Crystal; Space group; System; Theory; Remark; Result
InB4N3P2; Cm; -; r2SCAN; -; E_f -0.33 eV/atom
half-Heusler TiIrAs; -; -; OFR2; -; effective mass of electrons 0.23 m0
LaIrGe; P4/nmm; -; vdW-DF3-opt1; -; V/N 21.4 A^3/atom
zinc-blende Si0.5Ge0.5; #216; +3.6% uniaxial strain along [001]; r2SCAN; -; "E_strain 10.61 meV per atom; axial stress under uniaxial loading (tensile positive) 4.517 GPa"
ordered Sr0.5Ca0.5Cl2; #123; 1 + 1 superlattice; PBEsol; doubtful; effective mass of electrons 0.70 m0
ordered Cd0.5Mg0.5Se0.25Te0.75; #160; -; HSE06; -; E_f -0.88 eV/atom
delafossite AgGaO2; #166; -1.5% uniaxial strain along [1-100]; PET-OMAD-S+D3(BJ) (machine-learned potential); -; "E_strain 1.786 meV per atom; axial stress under uniaxial loading (tensile positive) -3.238 GPa"
SnGeSSe; R3m; +3% biaxial strain in the (0001) plane; r²SCAN+rVV10; -; theoretical Eg (direct) 0.432 eV
KGaSe2; I4/mcm; -; PET-MAD-S 1.6 (machine-learned potential); without LO-TO splitting; maximum zone-center phonon frequency (no LO-TO splitting) 275 1/cm
Pd7Li; #225; -; PBEsol; -; lowest q = 0 optical phonon frequency ν_opt (minus sign if imaginary) 97.52 1/cm
Ca2Co3Pt; #166; -; r²SCAN+SOC; -; "electronic density of states near the Fermi level (within about 0.2 eV) 0.677 states/eV per atom; maximum local spin moment 1.749 μ_B; magnitude of the largest atomic orbital magnetic moment 0.090 μ_B"
ordered SrSn2Te0.5S2.5; #5; -; r2SCAN; doubtful; directionally averaged long-wavelength refractive index 3.246